Computed values

scandium bismuth oxide (Sc<sub>2</sub>BiO) (space group P4/nmm)
functional: DFT (r2SCAN)
enthalpy of formation: -2.01 eV/atom

Bi<sub>2</sub>O<sub>9</sub>Si<sub>3</sub> (space group P6<sub>3</sub>/m)
functional: an independent-particle absorption spectrum (r2SCAN, shifted to HSE06's gap)
computed absorption onset relative to the band gap: 0.68 eV
birefringence value (Δn) at λ = 589 nm: 0.041
refractive index n (λ = 589 nm): 1.83

intermetallic LaAgIn<sub>2</sub> (space group I4/mmm)
functional: DFT (r2SCAN)
average volume per atom: 25.5 A^3/atom

V3Cr2B6 (space group Cmmm), (010) surface, no spin
functional: DFT (PBEsol)
surface energy γ: 3.77 J m⁻²

Bi3PTe2 (space group C2/c)
functional: r2SCAN+rVV10, from the optical spectrum
ω<sub>p</sub>,intra: 5.89 eV

yttrium oxide (Y<sub>6</sub>O) (space group Pnma)
functional: DFT (r2SCAN)
enthalpy of formation: -0.86 eV/atom

CdI2-type HfTe<sub>2</sub>
functional: r2SCAN, with independent particles
film k at 365 nm: 0.80
optical constant n of the film at a wavelength of 365 nm: 2.65

S<sub>5</sub>Sc<sub>6</sub>Si (10-1) surface (space group C2/m)
functional: DFT (r2SCAN)
workfunction: 2.99 eV

intermetallic Ba<sub>6</sub>PtAg (space group P-31c)
functional: DFT (r2SCAN)
average volume per atom: 53.1 A^3/atom

cobalt vanadium oxide (Co<sub>2</sub>V<sub>2</sub>O<sub>7</sub>) (space group C2/c), temperature: 300
functional: Boltzmann equation in PET-OMat, on a structure that the potential relaxed and DFT didn't
directionally averaged lattice contribution to the thermal conductivity at 300 K (MLFF + BTE): 2.74 W/(m K)
κ<sub>L</sub> along the highest-κ<sub>L</sub> direction (BTE, MLIP, 300 K): 3.18 W/(m K)
lattice thermal conductivity along the least conductive direction at 300 K (BTE, machine-learned potential): 2.39 W/(m K)
ratio of κ<sub>L</sub> along the most conductive direction to that along the least conductive at 300 K (Boltzmann transport, ML interatomic potential): 1.33
mean lattice contribution to the thermal conductivity at 300 K with all elements monoisotopic (Boltzmann equation, machine-learnt potential): 2.75 W/(m K)
average phonon linewidth-to-frequency ratio at 300 K from the Boltzmann transport equation with a machine-learned interatomic potential: 3.37 %

kagome Fe<sub>3</sub>Sn<sub>2</sub>
functional: DFT (r2SCAN)
enthalpy of formation: 0.07 eV/atom

Ag2InGaS4 (space group I-42m), (001) surface
functional: DFT (r2SCAN)
remark: may be polar
surface energy γ: 1.15 J m⁻²